First-principles data

r2SCAN+rVV10 run on antipolar orthorhombic (Pbca) ZrO₂ co-doped with 3.12 cat.% Y and 3.12 cat.% Nb, unstressed, disorder represented by a single Zr₃₀YNbO₆₄ quasirandom cell (remark: not checked against measurements) finished: ΔE relative to the polar Pca2_1 phase = -14.0 meV per formula unit
r2SCAN-D4//ωB97X-D3(BJ) run on gaseous Ru(dmae)⁻, quintet, anion of: (2-dimethylaminoethoxo)ruthenium (remark: the singlet is spin-contaminated, so the true gap may differ much) finished: electronic energy difference (singlet minus quintet) = 0.40 eV
r2SCAN+rVV10 run on α-cristobalite SiO₂(101) with single silanols (one OH per surface Si) at 4.9 per nm², reaction O-Hf(C5H5)(NMe2)2* + H2O + H2O → O-Hf(C5H5)(NMe2)(OH)* + HNMe2 + H2O (co-reactant's ligand exchange; following O-H* + HfCp(NMe2)3 → O-Hf(C5H5)(NMe2)2* + HNMe2; the grafted Hf is bonded to one O of the surface), lateral cell area of 1.63 nm² (remark: this method missed its lab check on barriers) finished: activation barrier from the adsorbed state = 0.04 eV, transition-state energy relative to the separated reactants = -0.65 eV, energy barrier of the reverse surface reaction, from adsorbed products = 0.84 eV, overall energy barrier including desorption (largest rise from any state to a later one) = 0.98 eV
HSE06 hybrid DFT run on diamond cubic Si, Taᵢ, M_tot = 2 μ_B at q = +1, M_tot = 1 μ_B at q = 0 (remark: the spin is unsure) finished: charge-state transition level (+1/0) referenced to the VBM = 0.63 eV, charge-state transition level (+1/0) under the CBM = 0.51 eV; vs experiment: Si (Fd-3m): defect level below the conduction band 0.58 eV (for Ta, donor, probably interstitial), defect level below the conduction band 0.58 eV (for Ta, donor, interstitial)